DFT results

When a (010)-oriented Sn2Sb2Se5 surface (space group Cm) (5.9 Å film) is calculated with HSEsol, the E_vac − E_CBM is 3.58 eV.
We ran PBE+D3(BJ) on a sheet of BiSbSeTe2 (space group C2/m) (2 layers) and found that its E_vac − E_VBM is 4.91 eV.
When the (100) surface plane of SiO2 (silica) (space group I4_1/amd) (7.0 Å film) is calculated with PBE+D3, the E_vac − E_CBM is 2.74 eV. As measured, SiO2 (phase not stated) has an electron affinity of 0.9 eV.
We ran DFT (LDA) on a neutral Ga vacancy in GaP (space group R-3m) (28-atom cell, Ga-rich) (remark: doubtful: it includes the strain energy of another functional's geometry) and found that its energy of formation is 3.13 eV.